Simulation summary

At the RPBE level, the (10-14) surface of NiMnO2 (R-3m) shows a DFT (RPBE) adsorption energy for O* of 0.66 eV, a *CO adsorption energy ΔE from RPBE of -0.80 eV and a ΔE(*O) − ΔE(*CO) (GGA-RPBE) of 1.45 eV. At the PBEsol level, the Sc3Ni7B2(10-12) surface (P63/mmc) (no spin) shows a specific surface energy of 2.35 J/m2. At the r²SCAN level, WMo2C3 (P-62m) shows a net spin moment of 0.00 μB/atom. According to r2SCAN+rVV10, Co2Ga2Rh3Te8 (P-3m1) has an elastic shear modulus of 22 GPa and an elastic modulus of 59 GPa. According to r2SCAN+U, scaled to measurement, MgAs2O6 (P-31m) has an E_em(Mn²⁺) from r²SCAN+U of 2.01 eV. According to r²SCAN, W5CuC4 (P-6m2) has a crystal density of 15.08 g cm⁻³, a decomposition energy ΔE_d (compound minus competing phases) of 166 meV atom⁻¹, an atomisation energy per atom of 7.40 eV/atom and an electronic density of states at the Fermi level N(E_F) of 0.42 per eV per atom. At the r²SCAN level, SrAcMgAsO6 (P4/nmm) shows a net spin moment of 0.00 μB/atom. According to r²SCAN, the Pt8CuAg13Au2(20-1) surface (Cm) has a specific surface energy of 1.18 J/m2.